Task: estimate the hybrid DFT (HSE06) result for tantalum incorporated on the beryllium sublattice (Ta_{Be}) in wurtzite BeO.
Answer: minimum Ta–O interatomic distance in charge state +3 1.85 Å, displacement of Ta from the lattice site in charge state +3 0.21 Å, minimum Ta–O interatomic distance in charge state +2 1.85 Å, displacement of Ta from the lattice site in charge state +2 0.28 Å, minimum Ta–O interatomic distance in charge state +1 1.95 Å and displacement of Ta from the lattice site in charge state +1 0.27 Å